Calculations on Ca2HfSb4Ta in P2/m with DFT-PBEsol yield a bulk modulus of 65 GPa.
With DFT-PBEsol, we obtain for GeHf2N in P63/mmc a bulk modulus of 182 GPa.